{"formula": "defect complex of an oxygen vacancy and an added hydrogen atom near the a-HfO2/a-Al2O3 heterointerface", "case": "within non-crystalline HfO2, 1.9 Å from interface no. 1", "xc": "r2SCAN", "remark": "one site in one model; the passivant doesn't stay bonded at the defect; a nearby site is lower; a lower state of another sort isn't counted; includes a wider rearrangement of the stack; the same calculation in HSE06 missed its lab check", "thermodynamic transition level ε(+3/+1) relative to the valence band maximum of amorphous HfO2 [eV]": 2.00}
{"formula": "regular Si atom (as a self-trapping site) near the interface of amorphous HfO2 on amorphous SiO2", "case": "at a depth of 2.2 Å in amorphous SiO2 from interface 1, 4-fold coordinated by O", "xc": "TASK", "remark": "one site in one model; the same calculation in HSE06 missed its lab check", "thermodynamic transition level ε(0/-2) relative to the valence band maximum of amorphous HfO2 [eV]": 5.31}